| Formula | Symmetry | Case | Method | Density of states within about 0.2 eV of the Fermi energy [states/eV per atom] |
|---|---|---|---|---|
| Pd4Sc3Mg2 | - | slab cut parallel to the (0001) plane, about 9 Å thick (on the ordered crystal's own axes), with Hf for the outermost Sc | r²SCAN | 0.785 |
| rhombohedral NbTaTi2C3(11-20) surface | R3m, rhombohedral | 4.6 Å film | r²SCAN | 0.667 |